{"compound": "a-InGaZnO (In:Ga:Zn = 3:1:2)", "system": "Zn atom (neighbours O at 1.92, 1.98 and 2.03 Å; H at 1.71 Å; nearest metal In at 2.88 Å; 1.71 Å from the defect) at an O vacancy holding one H (charge +1; as H on metal; the missing O was bonded to 2 In, 1 Ga and 1 Zn; nearest metals Zn at 2.0 Å, In at 2.1 Å, Ga at 2.3 Å, In at 2.5 Å and Zn at 3.2 Å)", "method": "HSE06 on r²SCAN geometries", "remark": "such values missed their lab check; a learned potential made the glass", "⁶⁷Zn NQCC (C_Q) [MHz]": -18.7, "quadrupole asymmetry parameter η": 0.52}
{"compound": "Mo(110) (clean surface)", "system": "reaction MeSH → CH3S* + H* (by C-H scission; MeSH = methanethiol), slab cell with a surface area of 1.12 nm²", "method": "r²SCAN+rVV10", "C–H separation at the saddle point for the bond that breaks [Å]": 1.43, "lower bound on the imaginary frequency along the reaction coordinate at the transition state [cm-1]": 1080}
{"compound": "polar orthorhombic (Pca21) HfO2 with C on 3.12% of the cation sites", "system": "zero stress, one Hf31CO64 special quasirandom structure (SQS)", "method": "r²SCAN+rVV10", "remark": "not checked against measurements", "BH [GPa]": 219, "Hill-averaged shear modulus [GPa]": 112}
{"compound": "substitutional F on the O site in amorphous In-Ga-O (In:Ga = 3:1)", "system": "relative to half a molecule each of F2 and O2, electron chemical potential at the CBM, O site originally bonded to In at 2.14, 2.19 and 2.28 Å", "method": "HSE06", "remark": "a learned potential made the glass; not checked against measurements; one site in one model; in a larger cell the conduction band may take its electrons", "defect formation energy, q = -1 [eV]": 1.76}
{"compound": "heavily tin-doped 3C-SiC (F-43m, doping concentration 3.0×10²¹ cm⁻³, 6.25% C-site substitution)", "system": "neutral dopants in a periodic supercell, undoped r2SCAN lattice parameters, without SOC", "method": "TASK on r²SCAN geometries", "remark": "not checked against measurements; the doped cell is a semimetal; the valence band edge is ill-defined", "computed mean energy of the second-lowest impurity band in the gap (above the valence band edge) [eV]": 0.89, "computed bottom of the second-lowest impurity band in the gap (above the valence band edge) [eV]": 0.53, "computed top of the second-lowest impurity band in the gap (above the valence band edge) [eV]": 1.31, "filling of the second-lowest impurity band in the gap [%]": 100, "share on Sn of the second-lowest impurity band in the gap [%]": 33, "share on Sn's neighbors of the second-lowest impurity band in the gap [%]": 19}
{"compound": "gas-phase electron-impact dissociative ionization e + TaFCl4 → TaCl4⁺ + F + 2e", "method": "B2GP-PLYP-D3(BJ)//ωB97X-D3(BJ)", "remark": "not checked against measurements", "reaction threshold energy from thermochemistry at 0 K [eV]": 12.42}
{"compound": "glassy SiO2", "system": "reaction Si-O + H2 → Si-H + H-O of one molecule with one Si-O bond, attack on the Si of an SiO4 unit at one 1.62 Å bond chosen for a low saddle point, leaving O shared by 2 Si with a bridging angle of 132°", "method": "PBE0-D3(BJ) on r²SCAN+rVV10 geometries", "remark": "not checked against measurements; a learned potential made the glass", "relative energy ΔE of the reactant complex (free gas + empty glass = 0) [eV]": -0.13}
{"compound": "substrate-free HfO2 film with a thickness of 8 cation layers, cut parallel to the (101) plane of the polar Pca21 crystal", "system": "polar axis along c, 5 H2O adsorbed on each surface per 36 Å² cell", "method": "one-shot HSE06 on r²SCAN+rVV10 orbitals and geometries", "remark": "not checked against measurements; it may have no barrier to the lower form; some molecules are loosely bound and turn easily; sensitive to the arrangement of H; only metastable; the k-mesh can miss a band edge", "E_vac − E_CBM(bulk) at the positive polar face [eV]": 0.49, "bulk-based EA of the negatively polarized surface [eV]": 3.51}
{"compound": "the aqueous cleavage of the Si-Si bond of Si(GeH3)2(OH)-SiH3 (a cluster model of SiGe) by OH⁻", "system": "3 further explicit waters, etchant at 1 mol/L, associative path", "method": "ωB97M-V/SMD//B3LYP-D4", "remark": "this method missed its lab check", "reactant-complex free energy at 25 °C, referenced to the free reactants [kJ mol⁻¹]": -14.8, "G_rel of the 1st TS (forming Si–O bond, 25 °C, zero at separated reactants) [kJ mol⁻¹]": 41.7, "free energy of intermediate 1 (adduct) at 25 °C with respect to the separated reactants [kJ mol⁻¹]": 2.7, "relative Gibbs energy of TS2 (Si-Si cleavage, 25 °C, separated reactants = 0) [kJ mol⁻¹]": 19.3, "ΔG(separated reactants → Int2) at 25 °C, with the bond cleaved and a new substituent on the central atom [kJ mol⁻¹]": 2.8, "Gibbs energy ΔG of transition state 3 (hydrogen transfer step) with respect to infinitely separated reactants at 25 °C [kJ mol⁻¹]": 4.8}
{"compound": "F-covered Nb(110) (0.8 F atoms per nm² on the terrace)", "system": "etch step *NbF4 + *F → NbF5(g) (the Nb is an adatom, and takes F from the terrace), A = 1.23 nm² per surface cell", "method": "RPBE//r²SCAN+rVV10", "remark": "not checked against measurements; a higher saddle may lie on the way; other bonds change too", "activation barrier [eV]": 1.12, "Ea,rev (from the adsorbed products) [eV]": 1.02, "max_(i<j) (Ej − Ei) along the reaction path, including desorption [eV]": 1.96}
{"compound": "silicon (Si)", "space_group": "Fd-3m", "system": "periodically ordered alloy containing 1 Ge_Si per 2 Si lattice sites, cell formula SiGe, SG F-43m, charge 0, tensile axis [111], other σij = 0", "method": "PBEsol", "σ_true at 15% tensile strain [GPa]": 16.4, "σ_true at 17.5% tensile strain [GPa]": 16.9, "σ_true at 20% tensile strain [GPa]": 16.9, "σ_true at 22.5% tensile strain [GPa]": 16.3}
{"compound": "H-transfer step from adsorbed CHC to the Co(0001) surface, CHC* → C2* + H*", "method": "RPBE//rev-vdW-DF2", "energy barrier for the surface reaction from the adsorbed initial state [eV]": 1.31}